We ran HSE06 on r2SCAN geometries on an O atom (bonded to 3 Ga at 1.85 to 1.89 Å) in low-density a-InGaZnO₄ model with ρ = 5.24 g·cm⁻³ (defect-free, quenched sample 8) (remark: such values missed their lab check; a learned potential made the glass) and found that its quadrupole coupling C_Q of ¹⁷O is 5.95 MHz. When an O atom (bonded to 2 In and 2 Zn; 3.00 Å from the defect) at interstitial H (charge -1; as a hydroxyl; nearest metals Zn at 2.3 Å, Ga at 2.4 Å, Zn at 2.9 Å, In at 2.9 Å and Ga at 3.0 Å) in amorphous In-Ga-Zn oxide (In:Ga:Zn = 1:2:1) is calculated with HSE06 on r2SCAN geometries (remark: such values missed their lab check; a learned potential made the glass; metals trap two of the electrons, and in HSE06 such forms are almost never as stable as charge +1; includes a lasting rearrangement of the glass), the quadrupole coupling C_Q of ¹⁷O is 2.52 MHz.